1. corundum (Al2O3), Ga_Al–H_i pair, lowest-energy structure taken separately for each charge: HSE (remark: not checked against measurements) defect level E(+1/-1) − Ev, hydrostatic strain with ΔV/V₀ = -1.5% 5.365 eV, defect level E(+1/-1) − Ev, hydrostatic strain with ΔV/V₀ = +1.5% 5.319 eV, ε(+1/-1) − E_VBM at -2% biaxial (001) strain 5.502 eV, ε(+1/-1) − E_VBM at +2% biaxial (001) strain 4.981 eV, (+1/-1) charge transition level above the VBM at -1% strain under uniaxial stress along [100], most favorable defect orientation 5.379 eV, (+1/-1) charge transition level above the VBM at +1% strain under uniaxial stress along [100], most favorable defect orientation 5.294 eV
2. HfO2 [Pca2_1, orthorhombic], C_O–N_O pair, lowest-energy structure taken separately for each charge: HSE (remark: the supercell may bias an open shell's anisotropy; not checked against measurements) defect level E(+1/0) − Ev, hydrostatic strain with ΔV/V₀ = -1.5% 3.477 eV, defect level E(+1/0) − Ev, hydrostatic strain with ΔV/V₀ = +1.5% 3.562 eV, ε(+1/0) − E_VBM at -2% biaxial (001) strain 3.563 eV, ε(+1/0) − E_VBM at +2% biaxial (001) strain 3.510 eV, ε(+1/0) − E_VBM under [100] uniaxial stress at -1% strain 3.508 eV, ε(+1/0) − E_VBM under [100] uniaxial stress at +1% strain 3.527 eV
3. 4H-SiC [P6_3mc, hexagonal], F_C–Ge_Si pair, lowest-energy structure taken separately for each charge: HSE (remark: not checked against measurements) defect level E(+1/0) − Ev, hydrostatic strain with ΔV/V₀ = -1.5% 2.914 eV, defect level E(+1/0) − Ev, hydrostatic strain with ΔV/V₀ = +1.5% 2.836 eV, ε(+1/0) − E_VBM at -2% biaxial (001) strain 2.743 eV, ε(+1/0) − E_VBM at +2% biaxial (001) strain 2.826 eV, (+1/0) charge transition level above the VBM at -1% strain under uniaxial stress along [100], most favorable defect orientation 2.802 eV, (+1/0) charge transition level above the VBM at +1% strain under uniaxial stress along [100], most favorable defect orientation 2.850 eV
4. alpha-quartz SiO2 [P3_221, trigonal], Ga_Si–Cu_i pair, lowest-energy structure taken separately for each charge: HSE (remark: the supercell may bias an open shell's anisotropy; not checked against measurements) defect level E(+1/0) − Ev, hydrostatic strain with ΔV/V₀ = -1.5% 2.761 eV, defect level E(+1/0) − Ev, hydrostatic strain with ΔV/V₀ = +1.5% 2.709 eV, ε(+1/0) − E_VBM at -2% biaxial (001) strain 2.768 eV, ε(+1/0) − E_VBM at +2% biaxial (001) strain 2.682 eV, (+1/0) charge transition level above the VBM at -1% strain under uniaxial stress along [100], most favorable defect orientation 2.748 eV, (+1/0) charge transition level above the VBM at +1% strain under uniaxial stress along [100], most favorable defect orientation 2.746 eV